Compound & Space group & Case & Method & Remark & Magnetic moment per atom [μB/atom] \\
\hline
Mn3WO6 & R-3 & - & LDA+SOC & not the ground state & 1.50 \\
Ti$_4$Ir$_2$Co$_4$NiPtAl$_4$ & I$\bar{4}$2m & - & BEEF-vdW & - & 0.26 \\
Fe$_3$GeO$_4$ & I$\bar{4}$2m & at 6 GPa & HSE & not the ground state & 1.50 \\
NaMnBi & P4/nmm & - & TPSSh & - & 0.00 \\
Sr2RuFeS6 & C2/m & - & GGA-PBEsol & - & 0.40 \\
MnCu$_2$SO$_6$ & R3 & - & PBEsol+SOC & doubtful & 0.30 \\
CoNi5 & C2/m & +2% biaxial strain in the (001) plane, other dimensions held & GGA-PBEsol & - & 0.81 \\
Co-Pt-Ni compound CoPt$_3$Ni$_3$ & Imm2 & - & GGA-PBEsol & - & 0.71 \\
Mo-Co-Cu compound Mo$_3$Co$_2$Cu$_3$ & R32 & on the lattice of Mo3Ir2Cu3 & HSE & - & 0.34 \\
MnTe & R-3m & - & r²SCAN+rVV10 & - & 0.00 \\
Fe-Pt-Pd compound Fe$_2$Pt$_3$Pd$_7$ & C2/m & - & vdW-DF-cx & - & 0.74 \\
rubidium indium titanium chloride (RbIn$_2$TiCl$_6$) & R3 & +1.5% biaxial strain in the (0001) plane, other dimensions held & HSE & - & 0.10 \\
Fe-Co-Pt-Ni compound FeCo$_2$Pt$_4$Ni & P2/m & +1% biaxial strain in the (100) plane & r²SCAN & - & 1.22 \\
Fe-Co-Ni compound FeCo$_2$Ni & P4/mmm & on the lattice of WCo2Ni & PBEsol+SOC & - & 1.63 \\
MgMn$_4$S$_3$Se$_2$ & R3m & - & HSE & not the ground state & 2.00 \\
Ti-Cu compound Ti$_2$Cu$_3$ & P4/nmm & +3.6% biaxial strain in the (001) plane & r²SCAN+D3(BJ) & - & 0.07 \\
BaCrF6 & Fm-3m & spins parallel & HSE & - & 0.25 \\
KTi2F7 & #65 & - & GGA-PBEsol & - & 0.20 \\
Ba3EuTi4O10 & I4/mmm & - & r²SCAN & - & 0.41 \\
Fe-Co compound Fe$_3$Co$_2$ & P$\bar{3}$m1 & -4.5% biaxial strain in the (0001) plane, other dimensions held & GGA-PBEsol & - & 2.19 \\
CrSeS & P3m1 & - & LDA & - & 0.68 \\
Fe-Co-Ni compound Fe$_3$Co$_2$Ni & P$\bar{3}$m1 & - & GGA-PBEsol & - & 2.01 \\
calcium indium vanadium fluoride (CaInVF$_6$) & P312 & - & r²SCAN & - & 0.22 \\
Ba2LuRuO6 & Fm-3m & started as Fm-3m & HSE & - & 0.30 \\
CaMnTeSO$_8$ & P3m1 & - & PBEsol+SOC & - & 0.42 \\
cesium nickel rhodium chloride (CsNiRhCl$_6$) & P$\bar{3}$1m & +4.5% shear strain between [11-20] and [1-100] & GGA-PBEsol & - & 0.19 \\
vanadium tin platinum sulfide (VSn$_2$PtS$_8$) & P$\bar{3}$m1 & - & r²SCAN+rVV10 & - & 0.08 \\
V-Cr-Ir compound VCrIr$_6$ & P4/mmm & - & r²SCAN & - & 0.22 \\
HfCo4Zn2Ge & P4/mmm & on the lattice of HfRu4Zn2Ge & vdW-DF2 & - & 0.13 \\
hafnium chromium molybdenum nitride (Hf$_2$CrMoN$_2$) & Amm2 & - & HSE & doubtful & 0.48 \\
CaMnSb2 & P4/nmm & +3% biaxial strain in the (001) plane, other dimensions held & AM05 & - & 0.00 \\
Cs2Eu2PAs & P4mm & on the lattice of Cs2Ca2PAs & GGA-PBEsol & - & 2.33 \\